Calculated properties

## Cu occupying the Ni sublattice at the Σ9 (221)[1-10] symmetric tilt boundary of CsCl-structured NiAl, with 1.35 solute atoms per square nanometre
DFT-r2SCAN results
remark: not checked against measurements; a lower structure may exist
segregation energy from the same sort of site in bulk NiAl (negative if bound) (most stable site): -0.36 eV